DFT results

SnSiGe2C4 (I212121) was studied in PET-OMat-S (machine-learned potential), where its E_mix (ref. SiGeC2 and SnGeC2, both P-4m2) equals 7.654 meV atom⁻¹.